Calculated properties

Calculations on Lu2BiO2 (No. 139) with DFT (r2SCAN) yield a states at Fermi level with spin-orbit coupling of 0.11 per eV per atom. Calculations on BaSrPtGa (R3m) with r²SCAN+rVV10 yield a states at Fermi level with spin-orbit coupling of 1.00 per eV per atom.